Computed values

Formula	Space group	Method	Volume [Å³ per atom]
Ru5WSi4	P4/mmm	MS-B86bl	12.8